## IrPtAl2 (Fm-3m)
HISS results
lowest q = 0 optical phonon frequency ν_opt (minus sign if imaginary): 102.3 cm⁻¹

## Pd₃Al₂ (No. 139)
PET-OMat-S (machine-learned potential) results
lowest q = 0 optical phonon frequency ν_opt (minus sign if imaginary): 89.93 cm⁻¹

## Sn₂Se₃S (No. 42)
r2SCAN meta-GGA results
lowest q = 0 optical phonon frequency ν_opt (minus sign if imaginary): -72.27 cm⁻¹

## LaMo2Ga2C (P4/mmm)
HSE06 hybrid DFT results
lowest q = 0 optical phonon frequency ν_opt (minus sign if imaginary): 129.5 cm⁻¹